* Ru(0001), with a quarter layer of O in hcp hollows (2×2), surface Ru atom (bonded to 9 Ru, and to I and Ti of the adsorbate; 1.1 Å below the adsorbate-free surface's top heavy atom; one of 2 alike) beside intact adsorbed TiI4, coverage 0.99 per nm²: PBEsol ΔSCF on r2SCAN+rVV10 geometries (remark: its lab check passed, but had no case like this; partly dissociated, with a bond stretched by over 18%; at best metastable, as a reacted form is lower; a bond of the surface opens) BE(Ru 3d5/2) relative to the Fermi edge with single-line experimental calibration 279.77 eV, ΔBE(Ru 3d5/2) vs. the substrate peak -0.23 eV
* clean RuAl(110) slab, surface Ru atom (bonded to H, 6 Al and 4 Ru, and to Si of the adsorbate; 0.1 Å above the adsorbate-free surface's top heavy atom) beside reacted SiH2 (split into SiH (on Ru) and H (on Ru)), θ = 1.00 nm⁻²: PBEsol ΔSCF on r2SCAN+rVV10 geometries (remark: its lab check passed, but had no case like this; its calibration, in a metal, may not carry over; other products may be lower) BE(Ru 3d5/2) relative to the Fermi edge with single-line experimental calibration 279.02 eV